| Crystal | Symmetry | Case | Method | Elastic Debye temperature [K] |
|---|---|---|---|---|
| TiPtGe | P21/m, #11 | fixed VPtGe cell | r²SCAN | 342.9 |
| Ti5C2N3 | Immm | - | PBEsol | 973.7 |
| Ba4AsTe2Br | I4/mmm | - | r²SCAN | 179.3 |
| Cu2HgSiSSe3 | Cm | - | r²SCAN | 251.0 |
| SrLu2HfO6 | R-3, #148 | - | r²SCAN | 388.8 |
| CaNi2Pd2Pb6 | Amm2, #38 | - | PBEsol | 148.3 |
| MgZn2SeTe2 | P3m1, #156 | - | PBEsol | 218.6 |
| IrBi2 | C2/m | - | PBEsol | 125.4 |